sellaite (magnesium difluoride) / r2SCAN / Mg-projected mean phonon frequency 350 1/cm / F-projected mean phonon frequency 315 1/cm
calcite calcium carbonate, CB electrons / r2SCAN + SOC / Seebeck coefficient at 300 K and a carrier concentration of 1e+18 cm⁻³ -675 uV/K / Seebeck coefficient at 300 K and a carrier concentration of 1e+19 cm⁻³ -477 uV/K / Seebeck coefficient at 300 K and a carrier concentration of 1e+20 cm⁻³ -288 uV/K / Seebeck coefficient at 300 K and a carrier concentration of 1e+21 cm⁻³ -145 uV/K
BaHgO2 [R-3m] / r2SCAN / Hg–O nearest-neighbor distance 1.96 Å / Ba–O nearest-neighbor distance 2.70 Å
CsGdZnTe3 [Cmcm], at 300 K / r2SCAN+rVV10 / intragrain lattice thermal conductivity along a for a grain size of 100 nm 1.4 W/m-K / lattice thermal conductivity along the b axis within a single 100 nm grain 0.35 W/m-K / c-axis lattice thermal conductivity of a single 100 nm grain 0.89 W/m-K
CaMnTeO6 [P312], 600 K / r2SCAN+U / frequency at which the normalised accumulated lattice thermal conductivity for 100 nm crystallites reaches 50% 104 1/cm / frequency at which the normalised accumulated lattice thermal conductivity for 100 nm crystallites reaches 90% 278 1/cm
gamma-TiH [P42/mmc] / r2SCAN / average on-site IFC (Ti) 172 N/m / average on-site IFC (H) 106 N/m
CsHgBr3 [P3121] / r2SCAN and r2SCAN+rVV10 / ion-clamped dielectric constant 3.99 / ionic part of the relative permittivity 9.03 / refr. index 2.00 / n_max − n_min 0.046 / sub-bandgap reflectance 0.111 / α_el 21.4 Å³ per formula unit
SbO2F [Cc] / r2SCAN / excess energy of the non-polar reference phase over the polar crystal 275 meV atom⁻¹
LuBiO3 [Pnma], 600 K / r2SCAN / κ_L 2.5 W/m-K / phonon thermal conductivity of the isotopically pure crystal 2.5 W/m-K / κ_lat (grain size 100 nm) 2.1 W/m-K / lattice thermal diffusivity α_L 0.92 mm²/s / volumetric specific heat at constant volume 2.75 MJ/(m³ K) / heat-capacity-weighted anharmonic phonon linewidth as a percentage of frequency 5.8
Al5Sb3Se3 [Pmm2] / r2SCAN+rVV10 and r2SCAN / frequency of the strongest Raman-active phonon 93 1/cm / % of total integrated Raman intensity in the dominant peak 55 / absolute Raman scattering efficiency of the strongest line 2500 ×10⁻⁹ per cm per sr / total Raman scattering efficiency 4500 ×10⁻⁹ per cm per sr / Tr(ε_∞)/3 7.40
InGaAl2O6 [C2/c] / r2SCAN / frequency of the most intense IR-active phonon 446 1/cm / intensity of the strongest IR band 1055 km/mol / total infrared intensity 6519 km/mol / wavenumber of the highest-lying longitudinal polar phonon 915 1/cm
Cu2GaAlSe4 [I-4] / r2SCAN / Cu-projected mean phonon frequency 118 1/cm / Ga-projected mean phonon frequency 174 1/cm / Al-projected mean phonon frequency 308 1/cm / Se-projected mean phonon frequency 163 1/cm